{"compound": "MoSe2(0001) on K3As(0001)", "method": "r²SCAN+rVV10 with HSE06 band edges", "valence offset (film less substrate) [eV]": -0.817, "conduction offset (film less substrate) [eV]": -0.145}
{"compound": "InSb(110) on MgWO4(11-1), fit 3", "method": "r²SCAN+rVV10 with HSE06 band edges", "valence offset (film less substrate) [eV]": 4.05, "conduction offset (film less substrate) [eV]": -0.674}